DFT results

crystal & system & functional & remark & reaction energy from the separated reactants to the adsorbed products [eV] \\
\hline
bare Mo(110) & reaction MoO2Cl2 → MoO2Cl* + Cl* at a full inhibitor layer of N,N-dimethylaniline (bound by PhNMe2 → C8H10N* + ½ H2; 2.0 per nm²), less one molecule per cell,, 1.54 nm² cell & r²SCAN+rVV10 & not checked against measurements & -5.06 \\